Simulation summary

* perovskite superlattice with SrTiO3 and BaZrO3 layered parallel to the (110) plane, 1 and 1 cation planes in turn, stress-free: r²SCAN+rVV10 (remark: not checked against measurements) energy relative to 0.5 perovskite SrTiO3 + 0.5 perovskite BaZrO3 163.9 meV per formula unit